Computed values

Within PBEsol ΔSCF on r2SCAN+rVV10 geometries, a surface Ti atom (bonded to 3 N, and to 2 O of the adsorbate; 0.1 Å above the adsorbate-free surface's top heavy atom) beside reacted RuO4 (split into Ru (on Ti) and 4 × O (on Ti)) on bare TiN(111), ending in Ti (coverage 1.08 per nm²) (remark: its lab check passed, but had no case like this; its calibration, in a metal, may not carry over; other products may be lower) is found to have a core-level Ti 2p3/2 binding energy (from the Fermi level, calibrated to one measured line) of 454.83 eV. Within HSE06 ΔSCF on r2SCAN+rVV10 geometries, a surface Ti atom (bonded to 5 O, and to O of the adsorbate; 0.7 Å below the adsorbate-free surface's top heavy atom) beside intact adsorbed EtCOOH on bare anatase-phase TiO2 (101) substrate (at a coverage of 0.86/nm²) (remark: its calibration, in a metal, may not carry over; less sure for a transition metal in a compound) is found to have a core-level Ti 2p3/2 binding energy (from the vacuum level of the adsorbate-free surface, calibrated to one measured line) of 463.82 eV.